{"formula": "Suzuki phase Li6MgF8", "xc": "HSE06@PBE", "calculated energy band gap [eV]": 10.73}
{"formula": "titanium dioxide (TiO2)", "sg": "Fd-3m", "case": "at 1.5 GPa", "expt.": "TiO2 (anatase, I41/amd) at ambient pressure: smallest direct gap 3.5 eV", "xc": "HSE06", "calculated direct band gap [eV]": 4.699}